{"formula": "verbeekite (palladium diselenide)", "xc": "optB88-vdW", "remark": "doubtful: it includes the strain energy of another functional's geometry", "formation energy [eV atom⁻¹]": -0.3}